At the r2SCAN+D4 level, SrZnO2 (strontium zinc oxide) (P3_121) shows a static dielectric constant of 14.3.